Computed values

r2SCAN+rVV10 run on bare W(110), reaction Hf(NEtMe)4 → C12H31HfN4* + H* (by C-H scission; Hf(NEtMe)4 = tetrakis(ethylmethylamido)hafnium) at a full inhibitor layer of butanal (bound by butanal → C4H7O* + ½ H2; 4.0 per nm²), less one molecule per cell,, 1.48 nm² cell finished: Bader charge of the reacting W atom at the transition state = 0.08 e, Bader charge of the reacting C atom at the transition state = 0.54 e, Bader charge of the reacting H atom at the transition state = -0.34 e